crystal & symmetry & case & method & result \\
\hline
monoclinic Al$_{5}$NbTi$_{6}$ & #10 & +4.5% [100]/[010] shear strain & GGA-PBEsol & density of states within about 0.4 eV of the Fermi energy 0.842 states/eV per atom; strain energy 9.065 meV atom⁻¹; σ$_{shear}$ 4.029 GPa \\
hexagonal InCuAu & #187 & - & LDA & density of states within about 0.4 eV of the Fermi energy 0.269 states/eV per atom \\